First-principles data

Within r²SCAN, the (11-20) surface plane of Ge5Si2C (P3m1) (7.5-Å-thick slab) (remark: doubtful: it includes the strain energy of another functional's geometry) is found to have a surface energy γ of 0.60 J/m^2. The (1 1 0) surface plane of zircon-type VGdO4 (7.7-Å-thick slab) was studied in LAK (remark: doubtful: it includes the strain energy of another functional's geometry), where its surface energy γ equals 0.97 J/m^2. The (110) surface of HfZrO4 (I41/a) (7.1 Å film) was studied in PET-MAD-S 1.6 (machine-learned potential), where its surface energy γ equals 1.23 J/m^2. The (0 0 1) surface plane of NiPdSi2 (P21/m) (11.7-Å-thick slab) was studied in rev-vdW-DF2 (remark: doubtful: it includes the strain energy of another functional's geometry), where its surface energy γ equals 1.95 J/m^2.